Computed values

Calculations on a free-standing (110) film of 6 cation layers cut from tetragonal (P42/nmc) ZrO2 (indexed on a 3.6 × 3.6 × 5.2 Å cell, with 3 H2O taken up on each face per 26 Å² cell) with r²SCAN+rVV10 (remark: this method missed its lab check; the bare film is only metastable) yield a [E(slab + n H2O) − E(bare slab) − n E(H2O)]/n of -1.510 eV.